## BeHg3Te2S2 (#38)
mBEEF results
remark: doubtful: the cell and its end members may not have kept one structure
mixing energy relative to BeHg3Te4 and BeHg3S4 in the Amm2 structure: 54.07 meV/atom